{"formula": "CdMgSSe", "sg": "P3m1", "case": "+1% biaxial strain in the (11-20) plane", "xc": "B3LYP", "computed bandgap energy [eV]": 2.50}
{"formula": "Cu₄InGa₃O₈", "sg": "P3̄m1, #164", "xc": "SevenNet-l3i5 (machine-learned potential)", "min. optical phonon freq. at Γ (imag. as negative) [cm^-1]": 29.56}
{"formula": "ordered HgSe₀.₅Te₀.₅", "sg": "R3̄m, #166", "xc": "DFT (PBE)", "density of states within about 0.2 eV of the Fermi energy [states/eV per atom]": 0.558, "mean Fermi speed [10⁵ m/s]": 5.539}
{"formula": "zinc-blende Si₀.₅Sn₀.₅", "xc": "DFT (PBE)", "remark": "doubtful: it includes the strain energy of another functional's geometry", "ΔE relative to P3̄m1 [meV/atom]": -101.2}
{"formula": "MgZn₂O₃", "sg": "P3m1, #156", "case": "-2.4% biaxial strain in the (0001) plane", "xc": "DFT (PBEsol)", "strain along the (0001) plane normal [%]": 2.443}
{"formula": "RuFe6", "sg": "C2/m", "case": "+3% uniaxial strain along [010]", "xc": "DFT (PBEsol)", "density of states within about 0.2 eV of the Fermi energy [states/eV per atom]": 0.978, "spin polarisation in the vicinity of the Fermi level [%]": 26.82, "maximum site-projected spin moment [μB]": 2.341, "strain energy [meV/atom]": 7.610, "uniaxial stress σ (positive in tension) [GPa]": 7.210}
{"formula": "Y₂In₃N₅", "sg": "I4/mmm, #139", "xc": "PET-OMat-S (machine-learned potential)", "V/N [Å³ per atom]": 13.8}
{"formula": "magnesium diselenite (MgSe₂O₅)", "sg": "C2/c, #15", "xc": "DFT (PBEsol)", "harmonic mean of the directional hole effective masses [m_0]": 1.911, "G_VRH [GPa]": 31.01, "isotropic Young's modulus in the Voigt–Reuss–Hill (VRH) scheme [GPa]": 76.40, "isotropic Poisson ratio (VRH)": 0.232, "speed of sound (longitudinal, polycrystalline) [km/s]": 4.648}